First-principles data

crystal  space group  system  theory  remark  result
a vacancy of O at the 180° domain wall on (100) in polar orthorhombic (Pca21) HfO2  -  with the tetragonal pattern kept and the polar layers in register, charge +2, defect at (0.25, 0.75, 0.25) of the non-polar parent's cell, 3-fold O site, one defect per 51 Å² of wall  r2SCAN+rVV10  not checked against measurements; the defect changes its form as the wall passes; a layer can be half reversed, so the wall's places are only nominal; the wall slides freely from some places; the fixed cell favours places midway through a step; the wall is held partway through a step, so it depends on the defects' spacing; uncorrected for its images' field, which can attract the wall  defect binding energy at the domain wall, where positive values favor binding 0.691 eV
the I2 stacking fault on (0001) in a random hcp Ru0.833Ta0.167 alloy  -  without segregation  RPBE on r2SCAN geometries  the same calculation in r2SCAN missed its lab check  specific fault energy 318 mJ/m²
In₃AlAs₄  No. 215  ruthenium dopant on an aluminum site, an ordered alloy  r2SCAN+rVV10 with HSE06 band edges  -  highest stable charge q 1 e; lowest charge state that is stable 0.00 e
Mg-Zr co-doped wurtzite GaN with 16.7% Mg and 16.7% Zr on the cation sites  -  (0001) film at +2% biaxial strain, one quasi-random Ga32Mg8Zr8N48 cell  DFT-PBEsol  the same calculation in r2SCAN+rVV10 missed its lab check  optical dielectric constant normal to the c-axis 6.40; ion-clamped dielectric constant parallel to c 6.58
charge-compensated In-doped tetragonal HfO₂ (P42/nmc) with In on 6.25% of cation sites and vacancies on 1.56% of O sites  -  stress-free, one quasi-random Hf30In2O63 cell  DFT-HSE06  not checked against measurements; the tetragonal cell is distorted, and is tetragonal only on average  ε_∞ (mean) 4.39
gaseous FeCp(SiH3)(CO)  -  name: carbonyl(cyclopentadienyl)(silyl)iron  B2GP-PLYP-D3(BJ)//ωB97X-D3(BJ)  the singlet is spin-contaminated, so the true gap may differ much; spin-contaminated  singlet energy relative to the triplet (without ZPE) 0.49 eV
pristine molybdenum (110) substrate  -  Cl atom (in Cl3Ta; bonded to Ta, and to Mo of the surface) of reacted TaCl5 (split into Cl3Ta (on Mo) and 2 × Cl (on Mo)), coverage 0.89 per nm²  r2SCAN+rVV10  other products may be lower  Cl-Ta bond distance 2.37 Å; length of the Cl-Mo bond to the substrate 2.56 Å; height z (z = 0 at the top heavy atom of the adsorbate-free surface) 2.7 Å
loss of one H atom from adsorbed CHC to the Ru(0001) surface, leaving C2* and H*, at a fluorine precoverage of 11.8 atoms per nm²  -  1.02 nm² cell  r2SCAN+rVV10//rev-vdW-DF2  not checked against measurements; the layer rearranges into a higher form than its reference, and a lower one may exist  ΔE_rxn (species adsorbed separately) 1.44 eV